Computed values

a free-standing (101) film of 5 cation layers cut from rutile (P42/mnm) TiO2, bare by r2SCAN+rVV10 (remark: not checked against measurements) => cation interlayer distance d_1,2, counted from the surface and averaged over the two sides of the slab 2.362 angstrom, cation interlayer distance d_2,3, counted from the surface and averaged over the two sides of the slab 2.520 angstrom
the gas-phase reaction MoO2F2 + H2 → MoO2HF + HF by r2SCAN-D4//PBE0-D3(BJ) (remark: not checked against measurements) => single-step enthalpy of the transition state relative to separated reactants at 298 K 152.4 kJ mol⁻¹
4H-SiC (space group P63mc, #186), Cr_Si, 2b site, 4 C neighbours, mean distance 1.89 Å, μi = μi(elemental phase) by DFT-HSE06 (remark: a hybrid suits this metal reservoir poorly; not checked against measurements) => formation energy for EF in the middle of the band gap 2.69 eV, equilibrium charge state for a mid-gap Fermi level 0.00 e, charge-state +1 formation energy (EF at the VB maximum) 2.63 eV, charge-state 0 formation energy (EF at the VB maximum) 2.69 eV, charge-state -1 formation energy (EF at the VB maximum) 5.05 eV, charge-state -2 formation energy (EF at the VB maximum) 8.10 eV
elementary step acacH* → acac* + H* on the (111) surface of iridium, Hacac: acetylacetone (enol), acac: acetylacetonate by harmonic transition-state theory on RPBE//rev-vdW-DF2 (remark: the reactant is unbound in this method, so this means little) => lg(k_fwd/s⁻¹) at 200 °C 8.8, lg(k_fwd/s⁻¹) at 300 °C 9.6, lg(k_fwd/s⁻¹) at 400 °C 10.1
amorphous Ga2O3, O atom (bonded to 4 Ga; to 3 Ga without the defect; 2.99 Å from the defect) at an O vacancy (charge 0; the missing O was bonded to 2 Ga; nearest metals Ga at 1.3 Å, Ga at 1.6 Å, Ga at 3.0 Å, Ga at 3.5 Å and Ga at 3.7 Å) by DFT-r2SCAN (remark: such values missed their lab check; a learned potential made the glass; includes a lasting rearrangement of the glass; the sign means little, as η is near 1) => ¹⁷O C_Q 2.38 MHz, quadrupole asymmetry parameter η 0.97
reaction cyclo[CH(SiI)CHCHCHCH]* → cyclo[CH(Si)CHCHCHCH]* + I* on Si-terminated hexagonal MoSi2(10-11) by harmonic transition-state theory on optB88-vdW//rev-vdW-DF2 (remark: the same calculation in rev-vdW-DF2 missed its lab check on barriers; the surface itself rearranges) => log₁₀(k_−1/s⁻¹), reverse step, per site with θ = 1 for each reacting adsorbate, T = 300 °C 4.1
antipolar orthorhombic (Pbca) ZrO2 with La on 12.5% of the cation sites and compensating vacancies on 3.12% of the O sites, with the dopants filling adjacent cation planes in turn, normal to the polar phase's b axis, supercell of Zr28La4O62, σij = 0 for all components by DFT (LDA) (remark: not checked against measurements) => relative energy with respect to the ferroelectric Pca2_1 phase -6.3 meV per formula unit
gaseous BrF⁺, doublet, cation of: bromine monofluoride by ωB97X-D3(BJ) => Hirshfeld charge on Br 0.91 e, Hirshfeld charge on F 0.09 e, Hirshfeld spin population on the Br atom 0.83, Hirshfeld spin population on the F atom 0.17
near-interface V_O in a SiO2/Si3N4 stack, 5.2 Å deep in the a-SiO2 layer measured from interface 2, bonded to 2 Si by DFT-HSE06 (remark: one site in one model) => total spin magnetisation in charge state 0 0.00 μB, shortest Si-Si distance across the vacancy in charge state 0 2.43 angstrom
addition reaction VOCl3 + NH3 → V(NH2)(OH)Cl3 in the gas phase by PW6B95-D3(BJ)//ωB97X-D3(BJ) (remark: not checked against measurements) => enthalpy of reaction at 298 K 88.4 kJ mol⁻¹
dimerized Si(100)-(2×1) surface saturated with one Cl atom per dimer atom, reaction Ru(dmbd)(CO)3 → Ru(dmbd)(CO)2* + CO (Ru(dmbd)(CO)3 = tricarbonyl(2,3-dimethylbutadiene)ruthenium), 1.18 nm² supercell, gas pressure 10 Pa by transition-state theory on rev-vdW-DF2//r2SCAN+rVV10 (remark: not checked against measurements) => Arrhenius desorption energy E_des of the gaseous product, T = 250 °C 0.07 eV, log10 of the first-order rate constant for desorption of the gaseous product in s⁻¹ at 250 °C 12.8
gaseous Al(CF3)Cl2, name: dichloro(trifluoromethyl)aluminium by ωB97M-V//ωB97X-D3(BJ) => cation relaxation energy (E_relaxed − E_neutral geometry) -1.27 eV, negative-ion energy change on relaxing from the neutral's geometry -1.40 eV
α-quartz SiO2 (space group P3221, #154), (F_i + As_Si) complex, charge -1, spin 1/2, about C1 symmetry, nucleus: Si with 4 O at 1.59 to 1.63 Å, 3.04 Å from the atom with the most spin by PBEsol on HSE06 geometries (remark: this charge is never the stable one; the isotropic part lacks core polarization) => isotropic hyperfine interaction with the ²⁹Si nucleus 6.87 MHz, anisotropic HF interaction constant b for ²⁹Si (defined by A∥ = a + 2b) 0.65 MHz
amorphous indium gallium zinc oxide with an atomic ratio of In:Ga:Zn = 5:1:6, In atom (bonded to 5 O; 3.25 Å from the defect) at an O vacancy (charge 0; the missing O was bonded to 2 In and 2 Zn; nearest metals Zn at 1.7 Å, In at 1.8 Å, In at 2.0 Å, Zn at 2.4 Å and Zn at 3.1 Å) by HSE06 on r2SCAN geometries (remark: such values missed their lab check, which had only other elements; a learned potential made the glass) => ¹¹⁵In C_Q -166 MHz
decomposition of chemisorbed or physisorbed CHNH to surface-bound CNH and H on Ni/Si-terminated NiSi(111) by RPBE//rev-vdW-DF2 => activation energy from the adsorbed reactant 1.56 eV
2H-MoSe2:Nb (P63/mmc, [Nb] = 5.0×10²⁰ cm⁻³, 3.12% of Mo sites), bulk layered structure, periodically repeated neutral impurities, r2SCAN+rVV10 lattice of the pure host, spin-orbit coupling not included by TASK on r2SCAN+rVV10 geometries (remark: not checked against measurements) => dopant-induced VB edge shift (host-core reference) 0.059 eV, fraction of spectral weight preserved at the valence band edge 96 %, Nb contribution to the valence band maximum 3.0 %, doping-induced conduction band edge shift (aligned at the host cores) 0.023 eV, retained spectral weight at the conduction band minimum (CBM) 98 %, niobium character of the conduction band edge 0.5 %